First-principles data

When C2H4P4 in Cc is calculated with TPSSh, the theoretical direct band gap is 1.967 eV.
When C4H6N2Te2Ge in Pmmn (at 1 GPa) is calculated with evGW@r²SCAN, the theoretical direct band gap is 5.398 eV.
In the lab, Pb0.8Sn0.2Te (alloy, Fm-3m) shows a band gap of 0.21 eV (300 K, p-type, near-surface region, from extrapolation of capacitance curve, electrolyte capacitance-voltage). We ran HSE06 on orthorhombic Pb4SnTe5 in Imm2 (on the lattice of Cd4SnTe5) and found that its theoretical direct band gap is 0.703 eV.
When rhombohedral Rb4BeAsP in R3m is calculated with WC, the theoretical direct band gap is 1.016 eV.